PBEsol run on monoclinic BiSc6As2Se3 (C2/m, no. 12) finished: θD^el = 357.9 K